Within r2SCAN+rVV10, a 6-atom Bi cluster on Si(111), with one CH3 on each top Si atom (lowest heaped or upright form) is found to have a shortest Bi-Bi distance within the cluster of 3.01 Å, a shortest distance to a surface H atom of 3.20 Å, a net Bader charge on the cluster of 0.07 e, a net Hirshfeld spin moment on the cluster of 0.0 μB and an adhesion energy against the free cluster frozen in this shape (positive if bound) of 0.66 eV.
5-atom Bi nucleus on an Ag(111) substrate (most stable flat-lying geometry) was studied in r2SCAN+rVV10, where its shortest Bi-Bi distance within the cluster equals 3.06 Å, its shortest distance to a surface Ag atom equals 2.90 Å, its net Bader charge on the cluster equals 0.41 e, its net Hirshfeld spin moment on the cluster equals 0.0 μB and its adhesion energy against the free cluster frozen in this shape (positive if bound) equals 7.01 eV.